DFT results

compound; system; method; remark; Fermi level position above the SnO VBM where the stable charge state changes between +1 and 0 [eV]
V_O near the amorphous-Al₂O₃/SnO(001) interface; z = 1.1 Å into amorphous Al₂O₃, with z = 0 at interface 1; HISS; "one site in one model; one charge is only metastable; the same calculation in HSE06 missed its lab check"; -0.60